{"compound": "gaseous Mo(CO)4(PH3)", "system": "name: tetracarbonyl(phosphine)molybdenum", "method": "ωB97M-V//ωB97X-D3(BJ)", "proportion of Mo 4d character in the vertically ionised molecular orbital [%]": 70, "proportion of O 2p character in the vertically ionised molecular orbital [%]": 16, "proportion of C 2p character in the vertically ionised molecular orbital [%]": 9, "rms radius of the orbital vacated by ionization without geometry relaxation [Å]": 1.8}
{"compound": "gaseous Mo(MeCp)", "system": "name: (methylcyclopentadienyl)molybdenum", "method": "ωB97M-V//ωB97X-D3(BJ)", "proportion of Mo 4d character in the vertically ionised molecular orbital [%]": 37, "proportion of C 2p character in the vertically ionised molecular orbital [%]": 28, "proportion of Mo 5s character in the vertically ionised molecular orbital [%]": 27, "proportion of the orbital vacated on vertical ionisation lying outside the occupied shells of the free atoms [%]": 5, "rms radius of the orbital vacated by ionization without geometry relaxation [Å]": 2.0}
{"compound": "gaseous Mo(cod)(CO)", "system": "name: carbonyl(1,5-cyclooctadiene)molybdenum", "method": "ωB97M-V//ωB97X-D3(BJ)", "proportion of Mo 4d character in the vertically ionised molecular orbital [%]": 76, "proportion of C 2p character in the vertically ionised molecular orbital [%]": 10, "proportion of O 2p character in the vertically ionised molecular orbital [%]": 5, "rms radius of the orbital vacated by ionization without geometry relaxation [Å]": 1.6}
{"compound": "gaseous Mo(C6H6)2", "system": "name: bis(benzene)molybdenum", "method": "ωB97M-V//ωB97X-D3(BJ)", "proportion of Mo 4d character in the vertically ionised molecular orbital [%]": 85, "proportion of H 1s character in the vertically ionised molecular orbital [%]": 5, "rms radius of the orbital vacated by ionization without geometry relaxation [Å]": 1.5}
{"compound": "gaseous MoCl4(OH)", "system": "name: tetrachloro(hydroxo)molybdenum", "method": "ωB97M-V//ωB97X-D3(BJ)", "proportion of Mo 4d character in the vertically ionised molecular orbital [%]": 58, "proportion of Cl 3p character in the vertically ionised molecular orbital [%]": 39, "rms radius of the orbital vacated by ionization without geometry relaxation [Å]": 1.7}
{"compound": "gaseous MoCl4(NH2)", "system": "name: amidotetrachloromolybdenum", "method": "ωB97M-V//ωB97X-D3(BJ)", "proportion of Mo 4d character in the vertically ionised molecular orbital [%]": 62, "proportion of Cl 3p character in the vertically ionised molecular orbital [%]": 32, "rms radius of the orbital vacated by ionization without geometry relaxation [Å]": 1.7}
{"compound": "gaseous MoCp2(OH)", "system": "name: bis(cyclopentadienyl)(hydroxo)molybdenum", "method": "ωB97M-V//ωB97X-D3(BJ)", "proportion of Mo 4d character in the vertically ionised molecular orbital [%]": 66, "proportion of C 2p character in the vertically ionised molecular orbital [%]": 18, "proportion of O 2p character in the vertically ionised molecular orbital [%]": 14, "rms radius of the orbital vacated by ionization without geometry relaxation [Å]": 1.6}
{"compound": "gaseous MoOCl(OEt)", "system": "name: chloro(ethoxo)oxomolybdenum", "method": "ωB97M-V//ωB97X-D3(BJ)", "proportion of Mo 4d character in the vertically ionised molecular orbital [%]": 65, "proportion of Cl 3p character in the vertically ionised molecular orbital [%]": 16, "proportion of O 2p character in the vertically ionised molecular orbital [%]": 15, "rms radius of the orbital vacated by ionization without geometry relaxation [Å]": 1.6}
{"compound": "gaseous MoOCl(OH)", "system": "name: chloro(hydroxo)oxomolybdenum", "method": "ωB97M-V//ωB97X-D3(BJ)", "proportion of Mo 4d character in the vertically ionised molecular orbital [%]": 67, "proportion of Cl 3p character in the vertically ionised molecular orbital [%]": 18, "proportion of O 2p character in the vertically ionised molecular orbital [%]": 13, "rms radius of the orbital vacated by ionization without geometry relaxation [Å]": 1.5}
{"compound": "gaseous MoClI", "system": "name: chloroiodomolybdenum", "method": "ωB97M-V//ωB97X-D3(BJ)", "proportion of Mo 4d character in the vertically ionised molecular orbital [%]": 56, "proportion of I 5p character in the vertically ionised molecular orbital [%]": 31, "proportion of Cl 3p character in the vertically ionised molecular orbital [%]": 12, "rms radius of the orbital vacated by ionization without geometry relaxation [Å]": 1.9}
{"compound": "gaseous MoCl2Br2", "system": "name: dibromodichloromolybdenum", "method": "ωB97M-V//ωB97X-D3(BJ)", "proportion of Mo 4d character in the vertically ionised molecular orbital [%]": 58, "proportion of Br 4p character in the vertically ionised molecular orbital [%]": 21, "proportion of Cl 3p character in the vertically ionised molecular orbital [%]": 18, "rms radius of the orbital vacated by ionization without geometry relaxation [Å]": 1.8}
{"compound": "gaseous MoOCl(NMe2)", "system": "name: chloro(dimethylamido)oxomolybdenum", "method": "ωB97M-V//ωB97X-D3(BJ)", "remark": "a ground state's spin is unsure", "proportion of Mo 4d character in the vertically ionised molecular orbital [%]": 49, "proportion of N 2p character in the vertically ionised molecular orbital [%]": 25, "proportion of Cl 3p character in the vertically ionised molecular orbital [%]": 9, "proportion of O 2p character in the vertically ionised molecular orbital [%]": 6, "proportion of H 1s character in the vertically ionised molecular orbital [%]": 5, "rms radius of the orbital vacated by ionization without geometry relaxation [Å]": 1.8}
{"compound": "gaseous MoO2(NMe2)", "system": "name: (dimethylamido)dioxomolybdenum", "method": "ωB97M-V//ωB97X-D3(BJ)", "proportion of Mo 4d character in the vertically ionised molecular orbital [%]": 58, "proportion of Mo 5s character in the vertically ionised molecular orbital [%]": 19, "proportion of O 2p character in the vertically ionised molecular orbital [%]": 16, "proportion of the orbital vacated on vertical ionisation lying outside the occupied shells of the free atoms [%]": 5, "rms radius of the orbital vacated by ionization without geometry relaxation [Å]": 1.4}
{"compound": "gaseous MoCp2Me", "system": "name: bis(cyclopentadienyl)(methyl)molybdenum", "method": "ωB97M-V//ωB97X-D3(BJ)", "proportion of Mo 4d character in the vertically ionised molecular orbital [%]": 78, "proportion of C 2p character in the vertically ionised molecular orbital [%]": 16, "rms radius of the orbital vacated by ionization without geometry relaxation [Å]": 1.6}
{"compound": "gaseous Mo(OMe)4", "system": "name: tetramethoxomolybdenum", "method": "ωB97M-V//ωB97X-D3(BJ)", "remark": "a ground state's spin is unsure", "proportion of Mo 4d character in the vertically ionised molecular orbital [%]": 75, "proportion of Mo 5s character in the vertically ionised molecular orbital [%]": 14, "proportion of O 2p character in the vertically ionised molecular orbital [%]": 7, "rms radius of the orbital vacated by ionization without geometry relaxation [Å]": 1.4}
{"compound": "gaseous MoH(CO)4", "system": "name: tetracarbonylhydridomolybdenum", "method": "ωB97M-V//ωB97X-D3(BJ)", "remark": "spin-contaminated", "proportion of Mo 4d character in the vertically ionised molecular orbital [%]": 63, "proportion of C 2p character in the vertically ionised molecular orbital [%]": 16, "proportion of O 2p character in the vertically ionised molecular orbital [%]": 12, "proportion of C 2s character in the vertically ionised molecular orbital [%]": 5, "rms radius of the orbital vacated by ionization without geometry relaxation [Å]": 1.8}
{"compound": "gaseous MoCl2(NCMe)", "system": "name: (acetonitrile)dichloromolybdenum", "method": "ωB97M-V//ωB97X-D3(BJ)", "proportion of Mo 4d character in the vertically ionised molecular orbital [%]": 79, "proportion of N 2p character in the vertically ionised molecular orbital [%]": 6, "proportion of Mo 5s character in the vertically ionised molecular orbital [%]": 6, "proportion of Cl 3p character in the vertically ionised molecular orbital [%]": 5, "rms radius of the orbital vacated by ionization without geometry relaxation [Å]": 1.4}